Calculated properties

Within r2SCAN with HSE06 band edges, Mg vacancy in Mg2TiO4 (space group P4122) (site 4a at 0 0.25 0, in the growth that favours it most) is found to have a formation energy with Fermi level in mid gap of 1.95 eV.